Simulation summary

When cotunnite HfO2 (-0.75% biaxial strain parallel to (100)) is calculated with HSE06@PBE, the calculated Eg is 5.07 eV. When unstrained HfO2 (phase not stated) is measured, the band gap is 5.8 eV (approximate).